r²SCAN+rVV10 run on Li2ZnSiS4 (Pc) finished: ΔEf = -1.17 eV/atom
G₀W₀@r²SCAN run on orthorhombic LaScO3 (Pnma), start: r²SCAN finished: offset of the smallest direct gap above the band gap in G0W0 starting from r2SCAN = 0.00 eV
DD-r²SCANH with spin-orbit coupling run on hafnium zirconium oxide HfZrO4 (P2_1/c) finished: calculated Eg = 6.21 eV
r2SCAN meta-GGA run on calcium bismuth telluride CaBi2Te4 (R-3m) finished: magnetization M = 0.00 μB/atom
r²SCAN, against HSE06's band edges run on B20 RuSi, interstitial H finished: formation energy of H_i⁺ at the VBM = 1.11 eV
r²SCAN+rVV10 run on MgMoTeO6 (P2_12_12), (001)-oriented surface finished: E_vac − E_VBM = 8.19 eV
r²SCAN+U run on Ni5O6 (C2/m) finished: modulus of rigidity (G) = 90 GPa, elastic modulus (E) = 228 GPa
r2SCAN meta-GGA run on hafnium tin nitride Hf3SnN2 (P6_3/mmc) finished: calculated Eg = 0.00 eV
r2SCAN meta-GGA run on intermetallic Hf6Cu7Zn16 (Fm-3m), (100)-oriented surface finished: vacuum work function = 4.03 eV
PET-OMat, by classical dynamics at 300 K run on LaCoGe (P4/nmm), temperature: 1200 finished: linear thermal expansion coefficient at 300 K from molecular dynamics with a universal interatomic potential = 10.4 10⁻⁶/K
HSE06 hybrid DFT run on GaMo4Te4Se4 (F-43m) finished: calculated smallest direct gap = 0.98 eV
r2SCAN meta-GGA run on Gd3B2N4 (Immm) (remark: the magnetic order is undecided) finished: magnetization M = 0.00 μB/atom